At the HISS level, a S_P× center in a sheet of CaPS3 (40-atom cell) (remark: doubtful) shows a valence band maximum below the vacuum level of 6.0 eV.